Formula & Space group & System & measured & Theory & Remark & Mean electronic relative permittivity & Long-wavelength refractive index (mean over directions) \\
\hline
orthorhombic BaSiO$_{3}$ & - & - & refractive index = 1.67 & EV93 & - & 2.912 & 1.707 \\
BeMgGe$_{2}$P$_{4}$ & No. 82 & -3.6% biaxial (001) strain at constant perpendicular cell length & - & PBEsol & doubtful & 10.61 & 3.258 \\